Compound	Symmetry	Functional	Volume per atom [Å3/atom]
CsTa(PO4)2	P-3	r2SCAN+rVV10	16.1